First-principles data

Crystal & Symmetry & System & Functional & Remark & Defect formation enthalpy with the Fermi energy at midgap [eV] \\
\hline
Hf3O3N2 & Cm, #8 & substitutional Cl on the O site (Cl_O), site 2a at 0.91 0 0.82, in the growth that favours it most & r²SCAN with HSE06 band edges & - & 1.34 \\
Hf2(CN2)N2 & P-3m1 & Nb on Hf's site, in equilibrium with the phases into which the crystal would decompose & r²SCAN with HSE06 band edges & - & 0.31 \\
BiYO3 & R3c, #161 & substitutional Fe on the Y site (Fe_Y), in the growth that favours it most & r²SCAN with HSE06 band edges & further charges may be stable & 0.64 \\
WLa6O12 & R-3, #148 & substitutional N on the O site (N_O), site 18f at 0.04 0.86 0.89, in the growth that favours it most & r²SCAN with HSE06 band edges & - & 1.42 \\
Zn4B6O13 & I-43m, #217 & substitutional Mn on the Zn site (Mn_Zn), in the growth that favours it most & r²SCAN with HSE06 band edges & - & 0.05 \\
CaTe2O5 & P21/c & La on Ca's site, in the growth that favours it most & r²SCAN with HSE06 band edges & - & 0.13 \\
InBa2SbO6 & Fm-3m, #225 & H in an interstitial position (H_i), in the growth that favours it most & r²SCAN with HSE06 band edges & - & -0.12 \\
BaZn3V2O8(OH)2 & R-3m & Al on Zn's site, in the growth that favours it most & r²SCAN with HSE06 band edges & further charges may be stable; By its imaginary polar vibration the perfect crystal would distort at 0 K, and these numbers are for the undistorted form & -0.20 \\
TiZrPb2O6 & R3m, #160 & substitutional Al on the Ti site (Al_Ti), in the growth that favours it most & r²SCAN with HSE06 band edges & - & 0.04 \\
BaZnO2 & P3121 & interstitial H, in the growth that favours it most & r²SCAN with HSE06 band edges & - & 0.63 \\
Sr4SbAsO & I4mm, #107 & substitutional N on the O site (N_O), in the growth that favours it most & r²SCAN+rVV10 with HSE06 band edges & further charges may be stable & 0.36 \\
NbO2 & I41/a, #88 & substitutional F on the O site (F_O), site 16f at 0.1 0.4 0.01, in the growth that favours it most & r²SCAN with HSE06 band edges & further charges may be stable & 0.00 \\
Hf2CuLaN4 & Cmcm, #63 & substitutional O on the N site (O_N), site 4c at 0 0.44 0.25, in equilibrium with the phases into which the crystal would decompose & r²SCAN with HSE06 band edges & further charges may be stable & 0.88 \\
6H-MgRbF3 & - & substitutional Ho on the Mg site (Ho_Mg), site 2a at 0 0 0, in the growth that favours it most & r²SCAN with HSE06 band edges & - & -1.43 \\
LiNbO3-type SnZnO3 & - & native Zn interstitial (Zn_i), in the growth that favours it most & r²SCAN with HSE06 band edges & further charges may be stable & -0.76 \\
Mo4Nd2TlLiO16 & C2/c, #15 & substitutional Nb on the Mo site (Nb_Mo), site 8f at 0.02 0.06 0.09, in the growth that favours it most & r²SCAN with HSE06 band edges & further charges may be stable & 0.57 \\